First-principles data

When inward diffusion of C at the Si-terminated tetragonal WSi2(112) surface (1.2 C atoms/nm², from its most stable site on the surface to that up to 2.15 Å deep) is calculated with RPBE + harmonic transition-state theory on rescaled rev-vdW-DF2 geometries and vibrations (remark: not checked against measurements; a lower route may have been missed), the log₁₀ k (T = 200 °C, k in s⁻¹) is -0.1, the log₁₀ k (T = 300 °C, k in s⁻¹) is 2.2 and the log₁₀ k (T = 400 °C, k in s⁻¹) is 3.9.
We ran ωB97M-V//ωB97X-D3(BJ) on a reaction intermediate of TiCl4 + AlI3 → TiCl3I + AlClI2 (ligand exchange, gas phase) (singlet spin state, old bonds retained alongside the new) (remark: not checked against measurements) and found that its enthalpy change from the free reactants at 298 K is -41.3 kJ/mol.
When RuF adsorbed on the Ru(0001) surface precovered with 7.9 × 10^14 SiF/cm² (cell cross-section 1.02 nm^2) is calculated with RPBE//rev-vdW-DF2 (remark: the same calculation in rev-vdW-DF2 missed its lab check on clean surfaces; the layer rearranges into a lower form than its reference; the search may have missed a lower arrangement of the layer), the formation energy, ΔE_form, using solid Ru, HF gas and H2 gas as references is 0.89 eV and the coverage-induced change in adsorption energy from the clean surface (positive if weaker) is 0.63 eV.
When an O atom (bonded to 3 In and 1 Zn; 2.70 Å from the defect) at an O vacancy holding one H (charge +1; as H on metal; the missing O was bonded to 3 In and 1 Zn; nearest metals Zn at 2.0 Å, In at 2.2 Å, In at 2.2 Å, In at 2.7 Å and Zn at 3.3 Å) in amorphous In-Zn oxide (In:Zn = 1:1) is calculated with r²SCAN (remark: such values missed their lab check; a learned potential made the glass; the sign means little, as η is near 1), the C_Q(¹⁷O) is -1.42 MHz and the quadrupolar asymmetry parameter η_Q is 0.97.
We ran r²SCAN on the Ge_{N} defect in alpha-GaN (N↑ − N↓ equivalent to 1 μB at q = 0 and 0 μB at q = -1) (remark: such barriers missed their lab check, and real ones can be far lower) and found that its classical barrier to electron trapping by the defect in charge state 0, from configuration-coordinate curves is 0.13 eV, its activation barrier for capture of an electron at charge 0, Marcus model is 0.15 eV and its hole capture barrier from Marcus theory (initial charge state -1) is 0.42 eV.
We ran GGA-PBEsol on Si substituting for Co at the coincidence interface of B20 CoSi(001) with Ru(0001) (1 antisite per 0.96 nm², 5:15 surface-cell coincidence, twist 11.6°, Ru strain 2.5% and -1.4%) (remark: the same calculation in r2SCAN missed its lab check; an idealized interface, with no sites tried inside the Ru; the interface was relaxed in a higher electronic state; the conductor would break within itself first) and found that its Rice–Wang change in W_sep per antisite atom for the antisite on the Ru-side fracture surface (negative if embrittling) is -0.61 eV.
When an O atom (in C11H21O2; bonded to H and C; donating an H bond to O) of reacted 2,2,6,6-tetramethyl-3,5-heptanedione (enol) (turned into C11H21O2 (with H from the slab, on Si)) on Si(100)-(2×1), with one H on each dimer atom (coverage 0.42 per nm²) is calculated with HSE06 ΔSCF on r2SCAN+rVV10 geometries (remark: not checked against measurements; other products may be lower), the core-level O 1s binding-energy shift (relative to O bonded to H and C in gaseous Hthd) is -1.07 eV.
We ran r²SCAN on the V_{N}-V_{Si} complex in beta-Si3N4 (Q = -1 e, one N site with CN = 3, d(N–Si) = 1.73 Å, the other with CN = 3, d(N–Si) = 1.73–1.74 Å) (remark: such values missed their lab check) and found that its N 1s binding energy shift relative to defect-free bulk in the initial-state approximation (single atom 1.8 Å from the defect centre) is 0.64 eV, its N 1s binding energy shift relative to defect-free bulk in the initial-state approximation (single atom 2.2 Å from the defect centre) is -0.23 eV, its initial-state N 1s BE shift vs. pristine bulk (one atom at 2.5 Å from the defect center, lower-valued of 2 distinct environments there) is -2.83 eV, its initial-state chemical shift of the nitrogen 1s binding energy, referenced to the perfect lattice, for the atom with the higher value of 2 distinct kinds lying 2.5 Å from the centre of the defect is 0.00 eV, its N 1s binding energy shift relative to defect-free bulk in the initial-state approximation (single atom 2.6 Å from the defect centre) is -0.11 eV and its N 1s binding energy shift relative to defect-free bulk in the initial-state approximation (single atom 3.0 Å from the defect centre) is -0.58 eV.